Calculations on calcium indium telluride (CaIn2Te4) (I4/m) with PET-OMAD-S (machine-learned potential) yield a heat of formation of -0.58 eV/atom.
With WC, we obtain for HfV2In4 intermetallic (I4/mmm) a theoretical electronic band gap of 0.00 eV.
With vdW-DF3-opt1, we obtain for delafossite CoPdO2 (R-3m) a D(E) averaged from about 0.2 eV below to about 0.2 eV above E_F of 0.183 states/eV per atom and an avg. Fermi velocity v_F of 4.734 10⁵ m/s.
With HSE, we obtain for NbWRuC3 (Amm2) a mean atomic volume of 10.3 Å³ per atom.